Relaxed structures from a DFT study of CCCHCHCC adsorbed on Rh(100)

They can include metastable forms and reference structures, such as a clean host or a free molecule. Learned potentials proposed many of the starting structures, and made any amorphous part.

A slab (C6H2Rh80), relaxed in rev-vdW-DF2 with the first 48 atoms held:
88
Lattice="10.7803 0 0 0 10.7803 0 0 0 25" pbc="T T F"
Rh 0 0 6
Rh 2.695 0 6
Rh 5.39 0 6
Rh 8.085 0 6
Rh 0 2.695 6
Rh 2.695 2.695 6
Rh 5.39 2.695 6
Rh 8.085 2.695 6
Rh 0 5.39 6
Rh 2.695 5.39 6
Rh 5.39 5.39 6
Rh 8.085 5.39 6
Rh 0 8.085 6
Rh 2.695 8.085 6
Rh 5.39 8.085 6
Rh 8.085 8.085 6
Rh 1.347 1.347 7.906
Rh 4.043 1.347 7.906
Rh 6.738 1.347 7.906
Rh 9.433 1.347 7.906
Rh 1.347 4.043 7.906
Rh 4.043 4.043 7.906
Rh 6.738 4.043 7.906
Rh 9.433 4.043 7.906
Rh 1.347 6.738 7.906
Rh 4.043 6.738 7.906
Rh 6.738 6.738 7.906
Rh 9.433 6.738 7.906
Rh 1.347 9.433 7.906
Rh 4.043 9.433 7.906
Rh 6.738 9.433 7.906
Rh 9.433 9.433 7.906
Rh 0 0 9.811
Rh 2.695 0 9.811
Rh 5.39 0 9.811
Rh 8.085 0 9.811
Rh 0 2.695 9.811
Rh 2.695 2.695 9.811
Rh 5.39 2.695 9.811
Rh 8.085 2.695 9.811
Rh 0 5.39 9.811
Rh 2.695 5.39 9.811
Rh 5.39 5.39 9.811
Rh 8.085 5.39 9.811
Rh 0 8.085 9.811
Rh 2.695 8.085 9.811
Rh 5.39 8.085 9.811
Rh 8.085 8.085 9.811
Rh 1.339 1.366 11.727
Rh 4.043 1.357 11.702
Rh 6.746 1.366 11.727
Rh 9.433 1.351 11.735
Rh 1.355 4.043 11.738
Rh 4.043 4.043 11.75
Rh 6.73 4.043 11.739
Rh 9.433 4.043 11.736
Rh 1.339 6.719 11.727
Rh 4.043 6.729 11.702
Rh 6.746 6.72 11.727
Rh 9.433 6.734 11.735
Rh 1.352 9.433 11.729
Rh 4.043 9.433 11.692
Rh 6.733 9.433 11.73
Rh 9.433 9.433 11.735
Rh 0 8.086 13.546
Rh 8.085 8.086 13.547
Rh 0 10.779 13.547
Rh 8.085 10.779 13.546
Rh 0 2.701 13.556
Rh 8.085 2.701 13.556
Rh 0 5.384 13.556
Rh 8.085 5.384 13.556
Rh 2.67 8.111 13.603
Rh 5.416 8.112 13.604
Rh 2.67 10.753 13.604
Rh 5.416 10.754 13.604
Rh 2.698 2.68 13.652
Rh 5.388 2.681 13.652
Rh 2.697 5.404 13.652
Rh 5.388 5.405 13.652
C 4.043 1.446 14.617
C 4.042 6.64 14.617
C 4.042 0.172 15.163
C 4.04 7.913 15.163
C 4.046 8.741 16.323
C 4.048 10.125 16.323
H 4.052 8.235 17.295
H 4.058 10.63 17.295

A slab (C6H2Rh80), relaxed in rev-vdW-DF2 with the first 48 atoms held:
88
Lattice="10.7803 0 0 0 10.7803 0 0 0 25" pbc="T T F"
Rh 0 0 6
Rh 2.695 0 6
Rh 5.39 0 6
Rh 8.085 0 6
Rh 0 2.695 6
Rh 2.695 2.695 6
Rh 5.39 2.695 6
Rh 8.085 2.695 6
Rh 0 5.39 6
Rh 2.695 5.39 6
Rh 5.39 5.39 6
Rh 8.085 5.39 6
Rh 0 8.085 6
Rh 2.695 8.085 6
Rh 5.39 8.085 6
Rh 8.085 8.085 6
Rh 1.347 1.347 7.906
Rh 4.043 1.347 7.906
Rh 6.738 1.347 7.906
Rh 9.433 1.347 7.906
Rh 1.347 4.043 7.906
Rh 4.043 4.043 7.906
Rh 6.738 4.043 7.906
Rh 9.433 4.043 7.906
Rh 1.347 6.738 7.906
Rh 4.043 6.738 7.906
Rh 6.738 6.738 7.906
Rh 9.433 6.738 7.906
Rh 1.347 9.433 7.906
Rh 4.043 9.433 7.906
Rh 6.738 9.433 7.906
Rh 9.433 9.433 7.906
Rh 0 0 9.811
Rh 2.695 0 9.811
Rh 5.39 0 9.811
Rh 8.085 0 9.811
Rh 0 2.695 9.811
Rh 2.695 2.695 9.811
Rh 5.39 2.695 9.811
Rh 8.085 2.695 9.811
Rh 0 5.39 9.811
Rh 2.695 5.39 9.811
Rh 5.39 5.39 9.811
Rh 8.085 5.39 9.811
Rh 0 8.085 9.811
Rh 2.695 8.085 9.811
Rh 5.39 8.085 9.811
Rh 8.085 8.085 9.811
Rh 1.347 1.348 11.736
Rh 4.038 1.348 11.725
Rh 6.736 1.348 11.73
Rh 9.431 1.348 11.719
Rh 1.351 4.047 11.714
Rh 4.046 4.039 11.736
Rh 6.742 4.037 11.729
Rh 9.43 4.025 11.723
Rh 1.346 6.738 11.721
Rh 4.044 6.738 11.731
Rh 6.751 6.737 11.723
Rh 9.444 6.738 11.73
Rh 1.351 9.428 11.714
Rh 4.046 9.437 11.736
Rh 6.742 9.438 11.729
Rh 9.43 9.45 11.723
Rh 5.436 5.39 13.544
Rh 8.093 5.387 13.545
Rh 5.436 8.086 13.544
Rh 8.093 8.088 13.545
Rh 5.389 0.01 13.554
Rh 8.082 0.01 13.552
Rh 10.763 0.005 13.647
Rh 5.388 2.685 13.553
Rh 8.082 2.686 13.552
Rh 10.763 2.69 13.647
Rh 10.722 5.412 13.624
Rh 10.722 8.062 13.623
Rh 2.691 2.697 13.657
Rh 2.825 5.411 13.664
Rh 2.825 8.065 13.664
Rh 2.69 10.779 13.657
C 1.31 3.85 14.606
C 1.308 9.629 14.609
C 1.283 5.154 15.097
C 1.283 8.322 15.096
C 2.21 6.013 15.754
C 2.21 7.464 15.754
H 2.913 5.546 16.453
H 2.913 7.931 16.453

A slab (C6H2Rh80), relaxed in rev-vdW-DF2 with the first 48 atoms held:
88
Lattice="10.7803 0 0 0 10.7803 0 0 0 25" pbc="T T F"
Rh 0 0 6
Rh 2.695 0 6
Rh 5.39 0 6
Rh 8.085 0 6
Rh 0 2.695 6
Rh 2.695 2.695 6
Rh 5.39 2.695 6
Rh 8.085 2.695 6
Rh 0 5.39 6
Rh 2.695 5.39 6
Rh 5.39 5.39 6
Rh 8.085 5.39 6
Rh 0 8.085 6
Rh 2.695 8.085 6
Rh 5.39 8.085 6
Rh 8.085 8.085 6
Rh 1.347 1.347 7.906
Rh 4.043 1.347 7.906
Rh 6.738 1.347 7.906
Rh 9.433 1.347 7.906
Rh 1.347 4.043 7.906
Rh 4.043 4.043 7.906
Rh 6.738 4.043 7.906
Rh 9.433 4.043 7.906
Rh 1.347 6.738 7.906
Rh 4.043 6.738 7.906
Rh 6.738 6.738 7.906
Rh 9.433 6.738 7.906
Rh 1.347 9.433 7.906
Rh 4.043 9.433 7.906
Rh 6.738 9.433 7.906
Rh 9.433 9.433 7.906
Rh 0 0 9.811
Rh 2.695 0 9.811
Rh 5.39 0 9.811
Rh 8.085 0 9.811
Rh 0 2.695 9.811
Rh 2.695 2.695 9.811
Rh 5.39 2.695 9.811
Rh 8.085 2.695 9.811
Rh 0 5.39 9.811
Rh 2.695 5.39 9.811
Rh 5.39 5.39 9.811
Rh 8.085 5.39 9.811
Rh 0 8.085 9.811
Rh 2.695 8.085 9.811
Rh 5.39 8.085 9.811
Rh 8.085 8.085 9.811
Rh 1.357 1.336 11.704
Rh 4.045 1.35 11.727
Rh 9.446 1.335 11.725
Rh 6.745 1.353 11.74
Rh 1.357 4.041 11.729
Rh 4.049 4.05 11.74
Rh 6.728 4.033 11.731
Rh 9.429 4.04 11.716
Rh 1.343 6.736 11.73
Rh 6.735 6.734 11.716
Rh 9.433 6.738 11.744
Rh 4.031 6.75 11.726
Rh 1.339 9.424 11.727
Rh 4.031 9.442 11.704
Rh 6.736 9.442 11.729
Rh 9.431 9.428 11.73
Rh 5.377 0.009 13.547
Rh 2.704 2.682 13.547
Rh 5.378 2.683 13.549
Rh 2.693 5.396 13.546
Rh 2.676 8.095 13.547
Rh 0.009 10.761 13.547
Rh 2.692 10.777 13.545
Rh 8.091 10.778 13.546
Rh 0.058 2.643 13.633
Rh 8.074 2.653 13.642
Rh 0.006 5.367 13.643
Rh 5.349 5.379 13.643
Rh 5.338 8.142 13.634
Rh 8.062 8.091 13.643
Rh 10.778 8.083 13.557
Rh 8.07 5.375 13.747
C 9.745 3.931 14.628
C 6.627 7.05 14.629
C 8.508 3.984 15.221
C 6.681 5.812 15.221
C 7.763 4.1 16.439
C 6.797 5.067 16.44
H 7.981 3.458 17.295
H 6.155 5.285 17.296
